Simulation summary

Q: What does r²SCAN give for Ge_2O≡Ge dangling bond near the Ge(001)/SiO2 interface (0.6 Å into the Ge from interface 1, total charge 0, reaction: Ge• + HCl → Ge-Cl + H) (remark: one path at one site in one model; an end point may not be fully relaxed; may include a change elsewhere in the stack; not checked against measurements)?
A: The reaction energy referenced to isolated reactants, with the products fully separated is 1.77 eV.

Q: What does r²SCAN+rVV10 give for Si_2O≡Si dangling bond near the Si(001)/HfSiO4 interface (0.6 Å into the Si from interface 2, the lower (001) face of Si against HfSiO4, total charge 0, reaction: Si• + HCl → Si-Cl + H) (remark: one path at one site in one model; an end point may not be fully relaxed; not checked against measurements)?
A: The reaction energy referenced to isolated reactants, with the products fully separated is 0.62 eV.

Task: estimate the LC-ωPBE result for a Si dangling bond (backed by three Si, a centre of the Pb family) near the interface of Si2N2O on Si(001) (0.8 Å into the Si from interface 1, total charge 0, reaction: Si• + H2 → Si-H + H) (remark: one path at one site in one model; an end point may not be fully relaxed; the same calculation in HSE06 missed its lab check).
Answer: reaction energy referenced to isolated reactants, with the products fully separated 1.16 eV

Q: What does RPBE give for a Si dangling bond (backed by two Si and one Ge, a centre of the Pb family) near the interface of SiO2 on fully strained Si0.5Ge0.5(001) (a∥ = a_Si) (0.9 Å into the Si0.5Ge0.5 from interface 1, total charge 0, reaction: Si• + HF → Si-F + H) (remark: one path at one site in one model; an end point may not be fully relaxed; not checked against measurements)?
A: The reaction energy referenced to isolated reactants, with the products fully separated is 0.58 eV.

Task: estimate the RPBE result for Si_2O≡Si dangling bond near the Si(001)/Al2O3 interface (0.6 Å into the Si from interface 2, the lower (001) face of Si against Al2O3, total charge 0, reaction: Si• + HF → Si-F + H) (remark: one path at one site in one model; an end point may not be fully relaxed; not checked against measurements).
Answer: reaction energy referenced to isolated reactants, with the products fully separated 0.22 eV

Task: estimate the r²SCAN+rVV10 result for an N dangling bond (backed by two Si) near the interface of Si3N4 on the polar faces of Al0.25Ga0.75N (2.7 Å into the amorphous Si3N4 from interface 1, the metal face, (0001), of Al0.25Ga0.75N against Si3N4, total charge 0, reaction: N• + H2 → N-H + H) (remark: one path at one site in one model; not checked against measurements).
Answer: reaction energy referenced to isolated reactants, with the products fully separated -0.08 eV

Task: estimate the RPBE result for a Si dangling bond (backed by three N) near the interface of Si3N4 on the polar faces of GaN (1.0 Å into the amorphous Si3N4 from interface 2, the N face, (000-1), of GaN against Si3N4, total charge 0, reaction: Si• + HF → Si-F + H) (remark: one path at one site in one model; not checked against measurements).
Answer: reaction energy referenced to isolated reactants, with the products fully separated -0.23 eV

Q: What does r²SCAN give for a Ge dangling bond (backed by two O and one Ge) near the interface of GeO2 on Ge(001) (model 2) (1.1 Å into the amorphous GeO2 from interface 1, total charge 0, reaction: Ge• + HCl → Ge-Cl + H) (remark: one path at one site in one model; may include a change elsewhere in the stack; not checked against measurements)?
A: The reaction energy referenced to isolated reactants, with the products fully separated is 1.18 eV.

Q: What does r²SCAN give for an In dangling bond with two P and one O back bonds near the interface between Al2O3 and In-terminated InP(001) (0.4 Å into the InP from interface 2, the lower cation-terminated (001) face of InP against Al2O3, total charge 0, reaction: In• + HCl → In-Cl + H) (remark: one path at one site in one model; may include a change elsewhere in the stack; not checked against measurements)?
A: The reaction energy referenced to isolated reactants, with the products fully separated is 0.72 eV.

Task: estimate the HISS result for a Si dangling bond (backed by three Si, a centre of the Pb family) near the interface of SiO2 on (110)-oriented Si (0.9 Å into the Si from interface 1, total charge 0, reaction: Si• + H2 → Si-H + H) (remark: one path at one site in one model; the same calculation in HSE06 missed its lab check).
Answer: reaction energy referenced to isolated reactants, with the products fully separated 1.03 eV

Task: estimate the RPBE result for a Si dangling bond (backed by two Si and one Ge, a centre of the Pb family) near the interface of SiO2 on fully strained Si0.75Ge0.25(001) (a∥ = a_Si) (0.9 Å into the Si0.75Ge0.25 from interface 1, total charge 0, reaction: Si• + H2 → Si-H + H) (remark: one path at one site in one model; the same calculation in HSE06 missed its lab check).
Answer: reaction energy referenced to isolated reactants, with the products fully separated 1.33 eV

Q: What does r²SCAN+rVV10 give for an unsaturated As bond with As, Ga and In back-bonds, one each, near the interface of Al2O3 on As-terminated In0.5Ga0.5As(001) (1.4 Å into the In0.5Ga0.5As from interface 2, the lower As-terminated (001) face of In0.5Ga0.5As against Al2O3, total charge 0, reaction: As• + HCl → As-Cl + H) (remark: one path at one site in one model; not checked against measurements)?
A: The reaction energy referenced to isolated reactants, with the products fully separated is 1.60 eV.